* L21 NbNi2Ga(110) slab, t_film = 4.2 Å: r2SCAN meta-GGA γ_surf 2.0 J m⁻²